First-principles data

crystal	symmetry	system	theory	substitution energy E_sub [eV]
CaMg4Y	F-43m	Mn at the Mg position, substitution level 1/16	r2SCAN meta-GGA	0.39